Crystal, Case, Method, Remark, Band position (harmonic approximation) [cm-1]
a-SiO₂ surface at a coverage of 4.1 OH/nm², "loss peak (mostly the symmetric C-H stretch of CH3 bonded to C) in the infrared difference spectrum (after less before, reacting groups only, field normal to the surface, 20 cm-1 line width) of the step O-H* + (O)2Hf(NEtMe)2* → (O)3Hf(NEtMe)* + HNEtMe (earlier: Hf(NEtMe)4 binds at O-H and loses NEtMe as HNEtMe, then the grafted group loses NEtMe as HNEtMe to another O-H), slab model with a cell area of 1.5 nm²", r²SCAN+rVV10, "such values missed their lab check in r2SCAN+rVV10; one small patch, and a learned potential made the glass; the product may have lower forms", 2996